DFT results

When calcium on the hafnium site paired with tin on the hafnium site ($\mathrm{Ca_{Hf}}$–$\mathrm{Sn_{Hf}}$) in monoclinic HfO$_{2}$ (charge -1, spin 1/2, about C1 symmetry) is calculated with r²SCAN on HSE06 geometries (remark: this charge is never the stable one), the total spin-up minus spin-down population of the Ca atoms is 0.01 electrons, the total spin-up minus spin-down population of the Hf atoms is -0.02 electrons, the total spin-up minus spin-down population of the O atoms is 1.01 electrons and the total spin-up minus spin-down population of the Sn atoms is -0.01 electrons.